First-principles data

LAK on r2SCAN geometries gives a Ga atom (neighbours O at 1.83, 1.86 and 1.91 Å; nearest metal Ga at 2.74 Å; 1.73 Å from the defect) with the most spin in its sphere at an O vacancy (charge +1; the missing O was bonded to 3 Ga; nearest metals Ga at 1.7 Å, Ga at 1.7 Å, Ga at 1.8 Å, Ga at 3.7 Å and Ga at 3.7 Å) in non-crystalline Ga2O3 (remark: not checked against measurements; a learned potential made the glass; the isotropic part lacks core polarization; this form is never the stable one in HSE06) a Fermi contact term of the ⁶⁹Ga nucleus of 1471 MHz, a principal value of A(⁶⁹Ga) with the smallest magnitude of 1405 MHz, an intermediate-magnitude ⁶⁹Ga A-tensor principal component of 1407 MHz and a largest-magnitude ⁶⁹Ga A-tensor principal component of 1602 MHz. r²SCAN predicts that a Ga atom (neighbours O at 1.85, 1.87 and 1.87 Å; nearest metal Ga at 3.15 Å; 1.87 Å from the defect) with the most spin in its sphere at an O vacancy (charge +1; the missing O was bonded to 1 In, 1 Ga and 1 Zn; nearest metals Ga at 1.9 Å, In at 2.1 Å, Zn at 2.2 Å, Ga at 3.6 Å and Ga at 3.7 Å) in amorphous InGaZnO4 quenched at 3 K/ps (remark: not checked against measurements; a learned potential made the glass; this method's Ga and In couplings were 30 to 70% too small in two measured radicals; the isotropic part lacks core polarization; this form is never the stable one in HSE06) has a Fermi contact term of the ⁶⁹Ga nucleus of 2446 MHz, a principal value of A(⁶⁹Ga) with the smallest magnitude of 2376 MHz, an intermediate-magnitude ⁶⁹Ga A-tensor principal component of 2377 MHz and a largest-magnitude ⁶⁹Ga A-tensor principal component of 2584 MHz.